First-principles data

| Formula | System | Theory | Remark | ΔE relative to the polar Pca2_1 phase [meV per formula unit] |
|---|---|---|---|---|
| antipolar orthorhombic Pbca HfO$_{2}$ with an iron cation fraction of 18.8% and a compensating oxygen-vacancy concentration of 4.69% of O sites | 0 GPa, Hf$_{26}$Fe$_{6}$O$_{61}$ quasirandom supercell, single configuration | PBEsol | not checked against measurements | -9.3 |